When lithium fluoroborate (Cc) is calculated with HSE06 hybrid DFT, the computed electronic band gap is 10.41 eV.
When Li2RaSnS4 (I-42m) is calculated with HSE06 hybrid DFT, the computed electronic band gap is 3.66 eV.